Computed values

formula  space group  theory  result
hexagonal Hf3NiAl3Si2  P-62m  r²SCAN  interband contribution to ε_2 at 0.5 eV 63; interband contribution to ε_2 at 0.75 eV 36; interband contribution to ε_2 at 1 eV 32; interband contribution to ε_2 at 1.25 eV 30; interband contribution to ε_2 at 1.5 eV 24; interband contribution to ε_2 at 2 eV 23
BiAlGeO5  Pbam  r²SCAN  average Bi Bader charge 2.04 e; average Al Bader charge 2.59 e; average Ge Bader charge 2.50 e; average O Bader charge -1.42 e
orthorhombic LaY3Ga2  Pmc21  r²SCAN  number of 5d electrons per lanthanum atom in filled states 2.2; La 5d-band center vs. E_F (occupied states) -1.29 eV; number of 4f electrons per lanthanum atom in filled states 0.1; La 4f-band center vs. E_F (occupied states) -0.88 eV; number of 4d electrons per yttrium atom in filled states 1.9; Y 4d-band center vs. E_F (occupied states) -1.38 eV
Ag5F  Cm  r²SCAN  C46 -7.2 GPa